First-principles data

Within r²SCAN+rVV10, a gain peak (mostly the antisymmetric C-H stretch of CH2 bonded to two C; the lower in wavenumber of 2 such) in the infrared difference spectrum (after less before, reacting groups only, field normal to the surface, 20 cm-1 line width) of the step O-H* + Ir(MeCp)(chd) → O-Ir(chd)* + MeCpH (chd = 1,3-cyclohexadiene) on α-cristobalite SiO2(101) with 4.9 single silanols per nm² (1.6 nm² cell) (remark: such values missed their lab check in r2SCAN+rVV10; the product may have lower forms) is found to have a harmonic vibrational wavenumber ν̃ of 3062 cm^-1.